Computed values

TASK predicts that missing O atom near the interface of amorphous HfO₂ with amorphous SiO₂ (z = 0.8 Å into amorphous SiO₂, with z = 0 at interface 1) (remark: one site in one model; shallow levels aren't counted; a nearby site is lower; a lower state of another sort isn't counted; includes a wider rearrangement of the stack) has a stable charge with the Fermi level at the VBM of amorphous HfO2 of 2 e and a stable charge with the Fermi level at the CBM of amorphous HfO2 of -2 e.